According to HSE, B5P3Sb2 (space group R3m, no. 160) (+3% isotropic strain within the (0001) plane) has a computed minimum vertical band gap of 1.504 eV, a ΔE vs. the undeformed cell of 26.39 meV per atom and a direction-averaged in-plane stress σip (positive for tension) of 9.466 GPa.
At the HSE level, HgZn3SeTe3 (space group Pmm2, no. 25) (shear strain of +2.25% between the [100] and [010] directions) shows a computed band gap of 1.2 eV.
According to LDA, InAlN2 (space group R3m, no. 160) (-1.5% isotropic strain within the (10-10) plane) has a computed band gap of 0.9 eV. Measurements on Al0.5In0.5N (alloy, wurtzite, P63mc) find an optical gap of 2.56 eV (film, sputtered on sapphire, degenerate n-type 10^20-10^21 cm-3, Burstein-Moss shifted).
According to HSE, CsCl-type NiMn (+3% [001] uniaxial strain) has a magnetic moment per atom of 2.5 μB/atom.